## Cs3Na3CdBr8 in R-3m
r²SCAN+rVV10 shifted to the HSE06 gap results
direct absorption onset at α = 1 μm⁻¹: 4.57 eV
calculated absorption onset energy minus bandgap: 0.09 eV
direct absorption onset at α = 10 μm⁻¹: 5.40 eV
direct contribution to the absorption coefficient at 589 nm: 0.00 per μm
photovoltaic efficiency limit of a 0.5 μm film from direct optical transitions: 0.0 %

## palladous sulfate (PdSO4) in Cc
r²SCAN+rVV10 shifted to the HSE06 gap results
direct absorption onset at α = 1 μm⁻¹: 3.16 eV
calculated absorption onset energy minus bandgap: 0.12 eV
direct absorption onset at α = 10 μm⁻¹: 3.68 eV
direct contribution to the absorption coefficient at 589 nm: 0.00 per μm
photovoltaic efficiency limit of a 0.5 μm film from direct optical transitions: 2.8 %